Simulation summary

crystal  symmetry  case  functional  total magnetic moment difference (cell with one vacancy minus perfect cell) [Bohr magnetons]
Hf4TiN4  I4/m  neutral vacant N site (Va(N))  r²SCAN  -1.31
Sc2GeTe4  C2/m  neutral vacant Te site (Va(Te))  r²SCAN  0.00
LiCuSnO4  C2/m  neutral O vacancy  r²SCAN  2
Y2AgS  Cmcm  neutral vacant Y site (Va(Y))  r2SCAN+rVV10  0.00
Cu2GaAlTe4  I-4  neutral vacant Te site (Va(Te))  r2SCAN+rVV10  0.00
IrAsSe  P2_13  neutral vacant Se site (Va(Se))  r2SCAN+rVV10  0.00
Han purple (BaCuSi2O6)  I4/mmm  neutral vacant O site (Va(O))  r²SCAN  0.00
Ge5As2Te8  P-3m1  neutral vacant Te site (Va(Te))  r2SCAN+rVV10  0.00